Calculated properties

r2SCAN predicts that Heusler Pd2LiGe has a share of sunlight that a flat surface absorbs of 29 %, a plasmonic quality −ε1/ε2 at 633 nm of 1.27, a reflectance at 633 nm of 66 %, a transmittance of daylight through a film 10 nm thick of 56 %, a contrast of the reflectance between polarisations at 633 nm of 0 points and a ratio of the second-greatest to the greatest of the three principal plasma energies of 1.

r2SCAN+rVV10 predicts that Ga2Ta3 (space group P4/mbm) has a share of sunlight that a flat surface absorbs of 46 %, a plasmonic quality −ε1/ε2 at 633 nm of 0.00, a reflectance at 633 nm of 50 %, a transmittance of daylight through a film 10 nm thick of 26 % and a contrast of the reflectance between polarisations at 633 nm of 3 points.

r2SCAN+rVV10 gives In7CdRb (space group P4/mmm) a share of sunlight that a flat surface absorbs of 21 %, a plasmonic quality −ε1/ε2 at 633 nm of 0.99, a reflectance at 633 nm of 77 %, a transmittance of daylight through a film 10 nm thick of 19 %, a contrast of the reflectance between polarisations at 633 nm of 8 points and a mean ε2 of the transitions between bands from 800 to 2500 nm of 65.3.

r2SCAN gives L12 Rh3Hf a share of sunlight that a flat surface absorbs of 37 %, a plasmonic quality −ε1/ε2 at 633 nm of 0.70, a reflectance at 633 nm of 69 %, a transmittance of daylight through a film 10 nm thick of 34 %, a contrast of the reflectance between polarisations at 633 nm of 0 points and a ratio of the second-greatest to the greatest of the three principal plasma energies of 1.

r2SCAN predicts that Sn2NiBa (space group Cmcm) has a share of sunlight that a flat surface absorbs of 49 %, a plasmonic quality −ε1/ε2 at 633 nm of 0.00, a reflectance at 633 nm of 42 %, a transmittance of daylight through a film 10 nm thick of 36 %, a contrast of the reflectance between polarisations at 633 nm of 6 points and a mean ε2 of the transitions between bands from 800 to 2500 nm of 22.0.

r2SCAN gives BaW2P2 (space group I4/mmm) a share of sunlight that a flat surface absorbs of 56 %, a plasmonic quality −ε1/ε2 at 633 nm of 0.00 and a reflectance at 633 nm of 43 %.

r2SCAN predicts that LiMg2Zn3 (space group P63/mmc) has a share of sunlight that a flat surface absorbs of 21 %, a plasmonic quality −ε1/ε2 at 300 nm of 2.53, a reflectance at 300 nm of 80 %, a transmittance of daylight through a film 10 nm thick of 14 % and a contrast of the reflectance between polarisations at 300 nm of 6 points.

r2SCAN gives MgPtGa (space group Pnma) a share of sunlight that a flat surface absorbs of 29 %, a plasmonic quality −ε1/ε2 at 532 nm of 0.86, a reflectance at 532 nm of 63 % and a transmittance of daylight through a film 10 nm thick of 36 %.

r2SCAN gives Zr2B (space group R-3m) a share of sunlight that a flat surface absorbs of 41 %, a plasmonic quality −ε1/ε2 at 633 nm of 0.10, a reflectance at 633 nm of 61 %, a contrast of the reflectance between polarisations at 633 nm of 10 points and a ratio of the second-greatest to the greatest of the three principal plasma energies of 1.

r2SCAN gives SiB6 (space group R-3m) a share of sunlight that a flat surface absorbs of 63 %, a plasmonic quality −ε1/ε2 at 555 nm of 0.00, a reflectance at 555 nm of 28 %, a transmittance of daylight through a film 10 nm thick of 64 %, a contrast of the reflectance between polarisations at 555 nm of 8 points and a ratio of the second-greatest to the greatest of the three principal plasma energies of 1.

r2SCAN+rVV10 gives PdAuTe4 (space group P2/m) a share of sunlight that a flat surface absorbs of 30 %, a plasmonic quality −ε1/ε2 at 300 nm of 0.38 and a ratio of the second-greatest to the greatest of the three principal plasma energies of 0.95.

r2SCAN predicts that GeNbS4 (space group Pm) has a share of sunlight that a flat surface absorbs of 73 %, a transmittance of daylight through a film 200 nm thick of 10 %, a ratio of the second-greatest to the greatest of the three principal plasma energies of 0.93, a reflectance at 555 nm of 15 %, a plasmonic quality −ε1/ε2 at 555 nm of 0.00 and a contrast of the reflectance between polarisations at 555 nm of 11 points.

r2SCAN gives Chevrel phase Mo6InSe8 a share of sunlight that a flat surface absorbs of 61 %, a transmittance of daylight through a film 200 nm thick of 0.0 %, a ratio of the second-greatest to the greatest of the three principal plasma energies of 0.90, a reflectance at 555 nm of 42 %, a plasmonic quality −ε1/ε2 at 555 nm of 0.00 and a contrast of the reflectance between polarisations at 555 nm of 4 points.

r2SCAN+rVV10 predicts that InSnTe2 (space group R-3m) has a share of sunlight that a flat surface absorbs of 41 %, a plasmonic quality −ε1/ε2 at 532 nm of 0.38, a reflectance at 532 nm of 67 % and a transmittance of daylight through a film 10 nm thick of 10 %.

r2SCAN gives HfTe3 (space group Pmmn) a share of sunlight that a flat surface absorbs of 56 %, a plasmonic quality −ε1/ε2 at 633 nm of 0.00, a reflectance at 633 nm of 43 % and a transmittance of daylight through a film 10 nm thick of 52 %.

r2SCAN predicts that V3CAs (space group Cmcm) has a share of sunlight that a flat surface absorbs of 41 %, a plasmonic quality −ε1/ε2 at 450 nm of 0.09, a reflectance at 450 nm of 49 % and a contrast of the reflectance between polarisations at 450 nm of 6 points.

r2SCAN gives B19 CdMg a share of sunlight that a flat surface absorbs of 17 %, a plasmonic quality −ε1/ε2 at 555 nm of 1.49, a reflectance at 555 nm of 84 %, a transmittance of daylight through a film 10 nm thick of 15 % and a contrast of the reflectance between polarisations at 555 nm of 3 points.

r2SCAN+rVV10 gives In2ZnCa (space group I4/mcm) a share of sunlight that a flat surface absorbs of 21 %, a plasmonic quality −ε1/ε2 at 532 nm of 1.47, a reflectance at 532 nm of 78 %, a transmittance of daylight through a film 10 nm thick of 23 %, a contrast of the reflectance between polarisations at 532 nm of 5 points and a ratio of the second-greatest to the greatest of the three principal plasma energies of 1.

r2SCAN gives LiPtSn (space group F-43m) a share of sunlight that a flat surface absorbs of 24 %, a plasmonic quality −ε1/ε2 at 633 nm of 2.14, a reflectance at 633 nm of 82 %, a transmittance of daylight through a film 10 nm thick of 45 %, a contrast of the reflectance between polarisations at 633 nm of 0 points and a mean ε2 of the transitions between bands from 800 to 2500 nm of 23.8.

r2SCAN gives IrSn4 (space group Ccce) a share of sunlight that a flat surface absorbs of 40 %, a plasmonic quality −ε1/ε2 at 633 nm of 0.00, a reflectance at 633 nm of 56 %, a transmittance of daylight through a film 10 nm thick of 15 %, a contrast of the reflectance between polarisations at 633 nm of 3 points and a redness a* less yellowness b* of 0.00.

r2SCAN predicts that Zr2ScS4 (space group P2/m) has a share of sunlight that a flat surface absorbs of 48 %, a plasmonic quality −ε1/ε2 at 633 nm of 0.76, a reflectance at 633 nm of 53 %, a transmittance of daylight through a film 10 nm thick of 73 %, a contrast of the reflectance between polarisations at 633 nm of 16 points and a mean ε2 of the transitions between bands from 800 to 2500 nm of 10.5.

r2SCAN+rVV10 gives 1T-NiTe2 (space group P-3m1) a share of sunlight that a flat surface absorbs of 33 %, a plasmonic quality −ε1/ε2 at 633 nm of 0.60, a reflectance at 633 nm of 70 %, a transmittance of daylight through a film 10 nm thick of 25 %, a contrast of the reflectance between polarisations at 633 nm of 4 points and a mean ε2 of the transitions between bands from 800 to 2500 nm of 42.2.

r2SCAN predicts that Pd2As (space group P-62m) has a share of sunlight that a flat surface absorbs of 41 %, a plasmonic quality −ε1/ε2 at 800 nm of 0.00, a reflectance at 800 nm of 58 %, a transmittance of daylight through a film 10 nm thick of 25 % and a contrast of the reflectance between polarisations at 800 nm of 1 points.

r2SCAN gives Nb5Ba2O9 (space group P4/mmm) a share of sunlight that a flat surface absorbs of 62 %, a transmittance of daylight through a film 200 nm thick of 0.0 % and a ratio of the second-greatest to the greatest of the three principal plasma energies of 1.

r2SCAN predicts that NbTeSe (space group P3m1) has a share of sunlight that a flat surface absorbs of 57 %, a plasmonic quality −ε1/ε2 at 633 nm of 0.00, a reflectance at 633 nm of 38 %, a transmittance of daylight through a film 10 nm thick of 55 %, a contrast of the reflectance between polarisations at 633 nm of 13 points and a ratio of the second-greatest to the greatest of the three principal plasma energies of 1.

r2SCAN gives Nb5Sb4 (space group I4/m) a share of sunlight that a flat surface absorbs of 46 %, a plasmonic quality −ε1/ε2 at 633 nm of 0.00, a reflectance at 633 nm of 50 % and a transmittance of daylight through a film 10 nm thick of 25 %.

r2SCAN+rVV10 predicts that ThSiTe (space group P4/nmm) has a share of sunlight that a flat surface absorbs of 55 %, a plasmonic quality −ε1/ε2 at 633 nm of 0.00 and a reflectance at 633 nm of 35 %.

r2SCAN+rVV10 predicts that Tl2PdPo2 (space group Pbam) has a share of sunlight that a flat surface absorbs of 46 %, a plasmonic quality −ε1/ε2 at 633 nm of 0.00, a reflectance at 633 nm of 52 %, a transmittance of daylight through a film 10 nm thick of 30 % and a contrast of the reflectance between polarisations at 633 nm of 12 points.

r2SCAN+rVV10 predicts that In2Mg2Ba (space group I4/mmm) has a share of sunlight that a flat surface absorbs of 43 %, a plasmonic quality −ε1/ε2 at 633 nm of 0.32, a reflectance at 633 nm of 61 %, a transmittance of daylight through a film 10 nm thick of 30 %, a contrast of the reflectance between polarisations at 633 nm of 2 points and a ratio of the second-greatest to the greatest of the three principal plasma energies of 0.81.

r2SCAN gives PdCoO2 (space group P6_3/mmc) a share of sunlight that a flat surface absorbs of 56 % and a transmittance of daylight through a film 200 nm thick of 0.0 %.

r2SCAN predicts that ZnPtZr2 (space group Fm-3m) has a share of sunlight that a flat surface absorbs of 42 %, a plasmonic quality −ε1/ε2 at 633 nm of 0.47, a reflectance at 633 nm of 52 % and a transmittance of daylight through a film 10 nm thick of 48 %.

r2SCAN gives Pt3NaB2 (space group P6/mmm) a share of sunlight that a flat surface absorbs of 41 %, a plasmonic quality −ε1/ε2 at 633 nm of 0.14, a reflectance at 633 nm of 56 % and a transmittance of daylight through a film 10 nm thick of 28 %.